Simulation summary

formula	symmetry	method	formation energy [eV per atom]
Zr2V3Fe intermetallic	R-3m	DFT-PBEsol	-0.15